DFT results

* TiSSe (P3m1, no. 156), nanosheet, 4 layers: PBE+D3(BJ) density of states within about 0.2 eV of the Fermi level 0.245 states/eV per atom
* BiSbSTe2 (R3m), sheet, 2 layers: PET-MAD-S 1.6+D3(BJ) (machine-learned potential) cleavage energy 0.4 J/m²